Simulation summary

At the r2SCAN+rVV10 level, LiZn4AlSi6S6 (Cmc2_1, No. 36) shows a density of 3.07 g/cm³, an E_hull (compound itself excluded from the hull) of 51 meV atom⁻¹ and a cohesive energy of 4.01 eV per atom.
According to r2SCAN, La2CoScO6 (P2_1/c, No. 14) has a density of 6.61 g/cm³, an E_hull (compound itself excluded from the hull) of -3 meV atom⁻¹ and a cohesive energy of 6.57 eV per atom.